Computed values

Q: What does r²SCAN give for Ba3Al2Sn2 [Immm]?
A: The G-modulus is 21.9 GPa, the E is 53.9 GPa, the Poisson's ratio is 0.23, the mass per unit volume is 4.62 g/cc, the bulk modulus −V(∂P/∂V) is 33.2 GPa and the elastic anisotropy index Aᵁ is 0.35.

Q: What does r2SCAN+U give for CrP3O9 [C2/c]?
A: The G-modulus is 55.4 GPa, the E is 133 GPa, the Poisson's ratio is 0.20, the mass per unit volume is 3.01 g/cc, the bulk modulus −V(∂P/∂V) is 72.1 GPa and the elastic anisotropy index Aᵁ is 0.47.

Q: What does r²SCAN give for Nb4W2Mo3 [P-3m1]?
A: The G-modulus is 92.8 GPa, the E is 246 GPa, the Poisson's ratio is 0.33, the mass per unit volume is 11.4 g/cc, the bulk modulus −V(∂P/∂V) is 238 GPa and the elastic anisotropy index Aᵁ is 0.45.

Task: estimate the r2SCAN+rVV10 result for chalcopyrite CuGaTe2.
Answer: G-modulus 28.3 GPa, E 72.9 GPa, Poisson's ratio 0.29, mass per unit volume 5.99 g/cc, bulk modulus −V(∂P/∂V) 57.7 GPa and elastic anisotropy index Aᵁ 0.70
Experimentally, it has a Young's modulus of 60.4 GPa (chalcopyrite, ultrasound), a density of 5.99 g/cm³ (chalcopyrite) and a bulk modulus of 44 GPa (chalcopyrite).

Q: What does r²SCAN give for Ba3(PO4)2 [P21/c]?
A: The G-modulus is 11.8 GPa, the E is 31.2 GPa, the Poisson's ratio is 0.32, the mass per unit volume is 3.82 g/cc, the bulk modulus −V(∂P/∂V) is 21.2 GPa and the elastic anisotropy index Aᵁ is 5.6.
Measurements on Ba3(PO4)2 (R-3m) find a density of 5.25 g/cm³.

Task: estimate the r2SCAN+rVV10 result for inverse perovskite Nd3PbN.
Answer: G-modulus 52.7 GPa, E 131 GPa, Poisson's ratio 0.24, mass per unit volume 8.69 g/cc, bulk modulus −V(∂P/∂V) 84.7 GPa and elastic anisotropy index Aᵁ 0.11

Task: estimate the r²SCAN result for CuRhF6 [P-31c].
Answer: G-modulus 41.4 GPa, E 105 GPa, Poisson's ratio 0.26, mass per unit volume 5.19 g/cc, bulk modulus −V(∂P/∂V) 72.6 GPa and elastic anisotropy index Aᵁ 0.51

Q: What does r²SCAN give for Pd3Pt3Ga2 [Pmmm]?
A: The G-modulus is 58.0 GPa, the E is 159 GPa, the Poisson's ratio is 0.37, the mass per unit volume is 14.7 g/cc, the bulk modulus −V(∂P/∂V) is 207 GPa and the elastic anisotropy index Aᵁ is 0.54.

Q: What does r²SCAN give for Zr4Zn2In5 [P2/m]?
A: The G-modulus is 58.6 GPa, the E is 147 GPa, the Poisson's ratio is 0.25, the mass per unit volume is 7.74 g/cc, the bulk modulus −V(∂P/∂V) is 97.8 GPa and the elastic anisotropy index Aᵁ is 0.20.

Q: What does r²SCAN give for Ta5Pt [C2/m]?
A: The G-modulus is 82.3 GPa, the E is 220 GPa, the Poisson's ratio is 0.34, the mass per unit volume is 17.4 g/cc, the bulk modulus −V(∂P/∂V) is 226 GPa and the elastic anisotropy index Aᵁ is 0.15.

Q: What does r²SCAN give for Lu5Si3 [P6_3/mcm]?
A: The G-modulus is 68.4 GPa, the E is 162 GPa, the Poisson's ratio is 0.18, the mass per unit volume is 8.95 g/cc, the bulk modulus −V(∂P/∂V) is 83.9 GPa and the elastic anisotropy index Aᵁ is 0.10.
In experiments on it, the density is 8.884 g/cm³ (X-ray).

Q: What does r²SCAN give for Y2IrSi3 [Fmmm]?
A: The G-modulus is 74.8 GPa, the E is 185 GPa, the Poisson's ratio is 0.24, the mass per unit volume is 6.49 g/cc, the bulk modulus −V(∂P/∂V) is 112 GPa and the elastic anisotropy index Aᵁ is 0.51.

Q: What does r²SCAN give for Ta6CrMn5 [Cmmm]?
A: The G-modulus is 117 GPa, the E is 303 GPa, the Poisson's ratio is 0.30, the mass per unit volume is 13.8 g/cc, the bulk modulus −V(∂P/∂V) is 247 GPa and the elastic anisotropy index Aᵁ is 0.53.

Task: estimate the r²SCAN result for WC-type ZrSe.
Answer: G-modulus 77.7 GPa, E 193 GPa, Poisson's ratio 0.24, mass per unit volume 7.02 g/cc, bulk modulus −V(∂P/∂V) 124 GPa and elastic anisotropy index Aᵁ 0.79

Q: What does r²SCAN give for La2Rh3PtGa4 [P-4m2]?
A: The G-modulus is 33.5 GPa, the E is 92.5 GPa, the Poisson's ratio is 0.38, the mass per unit volume is 9.31 g/cc, the bulk modulus −V(∂P/∂V) is 127 GPa and the elastic anisotropy index Aᵁ is 0.10.

Q: What does r²SCAN give for Sr2Mg6Zn3 [P-62m]?
A: The G-modulus is 8.0 GPa, the E is 22.3 GPa, the Poisson's ratio is 0.39, the mass per unit volume is 3.04 g/cc, the bulk modulus −V(∂P/∂V) is 34.1 GPa and the elastic anisotropy index Aᵁ is 6.0.

Task: estimate the r²SCAN result for SrYF5 [C2/c].
Answer: G-modulus 32.1 GPa, E 85.4 GPa, Poisson's ratio 0.33, mass per unit volume 4.74 g/cc, bulk modulus −V(∂P/∂V) 81.5 GPa and elastic anisotropy index Aᵁ 2.2

Task: estimate the r²SCAN result for ErPdP [Pnma].
Answer: G-modulus 68.2 GPa, E 174 GPa, Poisson's ratio 0.28, mass per unit volume 9.67 g/cc, bulk modulus −V(∂P/∂V) 128 GPa and elastic anisotropy index Aᵁ 0.16

Q: What does r²SCAN give for Cu2ZrSe2S [C2/m]?
A: The G-modulus is 22.3 GPa, the E is 58.1 GPa, the Poisson's ratio is 0.31, the mass per unit volume is 5.43 g/cc, the bulk modulus −V(∂P/∂V) is 45.5 GPa and the elastic anisotropy index Aᵁ is 0.93.

Task: estimate the r2SCAN+rVV10 result for In2VTe4 [P-3m1].
Answer: G-modulus 15.4 GPa, E 39.3 GPa, Poisson's ratio 0.28, mass per unit volume 5.69 g/cc, bulk modulus −V(∂P/∂V) 28.4 GPa and elastic anisotropy index Aᵁ 0.69

Q: What does r²SCAN give for MgFePd6 [P4/mmm]?
A: The G-modulus is 52.6 GPa, the E is 142 GPa, the Poisson's ratio is 0.35, the mass per unit volume is 10.1 g/cc, the bulk modulus −V(∂P/∂V) is 161 GPa and the elastic anisotropy index Aᵁ is 1.5.

Q: What does r²SCAN give for La2Ni3IrSn4 [P-4m2]?
A: The G-modulus is 38.2 GPa, the E is 102 GPa, the Poisson's ratio is 0.34, the mass per unit volume is 8.99 g/cc, the bulk modulus −V(∂P/∂V) is 107 GPa and the elastic anisotropy index Aᵁ is 0.26.

Q: What does r²SCAN give for PtAuSn4 [P4/mmm]?
A: The G-modulus is 11.6 GPa, the E is 33.2 GPa, the Poisson's ratio is 0.44, the mass per unit volume is 9.99 g/cc, the bulk modulus −V(∂P/∂V) is 86.7 GPa and the elastic anisotropy index Aᵁ is 2.1.

Task: estimate the r²SCAN result for AgZrTiS4 [Imm2].
Answer: G-modulus 23.5 GPa, E 64.1 GPa, Poisson's ratio 0.36, mass per unit volume 4.27 g/cc, bulk modulus −V(∂P/∂V) 77.8 GPa and elastic anisotropy index Aᵁ 0.47